Q: What does MACE-MPA-0 (machine-learned potential) give for tetragonal Nb2RuCo (P4/mmm) (remark: doubtful: it relaxed to a cell whose proportions differ from the given one's by over 8%)?
A: The E_form is -0.11 eV per atom.

Q: What does MACE-MPA-0 (machine-learned potential) give for hexagonal Ti4GeSi (P-6m2)?
A: The E_form is -0.58 eV per atom.

Q: What does PBE+D3(BJ) give for hexagonal HfSSe (P-6m2)?
A: The E_form is -1.32 eV per atom.

Task: estimate the r2SCAN+D3(BJ) result for tetragonal Mg4PbP2Sb2 (P4/mmm) (remark: doubtful: it includes the strain energy of another functional's geometry).
Answer: E_form -0.29 eV per atom

Task: estimate the r²SCAN result for ScYO3 (P3m1).
Answer: E_form -3.80 eV per atom

Q: What does PET-MAD-S 1.6+D3(BJ) (machine-learned potential) give for rhombohedral InGaSe2 (R3m)?
A: The E_form is -0.65 eV per atom.

Task: estimate the LAK result for ZrTiN2 (Cm) (remark: doubtful: it includes the strain energy of another functional's geometry).
Answer: E_form -1.76 eV per atom

Q: What does GGA-PBEsol give for cubic CuNi4GaSe8 (F-43m)?
A: The E_form is -0.31 eV per atom.

Task: estimate the PET-OMAD-S (machine-learned potential) result for tetragonal TlAlTe2 (I4/mcm).
Answer: E_form -0.41 eV per atom

Task: estimate the PBE+D3(BJ) result for trigonal In2AlGaP4 (P3m1) (remark: doubtful: it includes the strain energy of another functional's geometry).
Answer: E_form -0.33 eV per atom

Q: What does rVV10 give for orthorhombic Pb3TeO6 (Cmcm)?
A: The E_form is -1.10 eV per atom.

Task: estimate the GGA-PBEsol result for trigonal MgCd2S2Se (P3m1).
Answer: E_form -0.84 eV per atom

Q: What does GGA-PBE give for hexagonal In2GaAlSe6 (P-6m2) (remark: doubtful: it includes the strain energy of another functional's geometry)?
A: The E_form is -0.44 eV per atom.

Q: What does GGA-PBEsol give for trigonal InBP2 (P3m1) (remark: doubtful: it includes the strain energy of another functional's geometry)?
A: The E_form is 0.11 eV per atom.

Q: What does r2SCAN+rVV10 give for monoclinic PbHgSe2 (Cm)?
A: The E_form is -0.31 eV per atom.

Task: estimate the GGA-PBE result for La2Ag3Ni3Al4 (Amm2).
Answer: E_form -0.39 eV per atom